DFT results

At the r2SCAN+U level, delafossite AgCoO2 (space group R-3m) shows a net spin moment of 0.00 Bohr magnetons per atom.
According to r²SCAN, Ba$_2$LuGaSnO$_3$ (space group P4/nmm) has a net spin moment of 0.00 Bohr magnetons per atom.
At the r²SCAN level, ordered PdHg$_{0.75}$Cd$_{0.25}$ (space group I4/mmm) shows a net spin moment of 0.00 Bohr magnetons per atom.
At the r2SCAN+rVV10 level, CsGaSe$_3$ (space group P2$_1$/c) shows a net spin moment of 0.00 Bohr magnetons per atom.
According to r²SCAN, Sr3Pd15Bi2 (space group P4/mmm) has a net spin moment of 0.00 Bohr magnetons per atom.
At the r2SCAN+rVV10 level, Mg$_2$MnN$_2$ (space group I4/mmm) shows a net spin moment of 0.00 Bohr magnetons per atom.
According to r²SCAN, Mn3SnSb2 (space group P63/mmc) has a net spin moment of 1.79 Bohr magnetons per atom.
At the r²SCAN level, WRu$_6$Si (space group P$\bar{6}$m2) shows a net spin moment of 0.21 Bohr magnetons per atom.
According to r2SCAN+rVV10, ThZrBi (space group P4/nmm) has a net spin moment of 0.00 Bohr magnetons per atom.
At the PBEsol level, Bi$_2$Se (space group P$\bar{3}$m1) shows a net spin moment of 0.00 Bohr magnetons per atom.
At the PBEsol level, AgTaO$_3$ (space group R$\bar{3}$c) shows a net spin moment of 0.00 Bohr magnetons per atom.
According to r2SCAN+rVV10, BaHfBi (space group I4/mmm) (remark: the magnetic order is undecided) has a net spin moment of 0.00 Bohr magnetons per atom.
According to r²SCAN, Ba2Gd5Te7 (space group I4/mmm) has a net spin moment of 0.00 Bohr magnetons per atom.
At the r²SCAN level, ZrCoZn$_2$ (space group I4/mmm) shows a net spin moment of 0.00 Bohr magnetons per atom.
At the r2SCAN+rVV10 level, Cs$_2$ZnSnS$_4$ (space group Fddd) shows a net spin moment of 0.00 Bohr magnetons per atom.
At the r2SCANh level, RaCa$_7$W$_8$O$_{32}$ (space group P$\bar{4}$) shows a net spin moment of 0.00 Bohr magnetons per atom.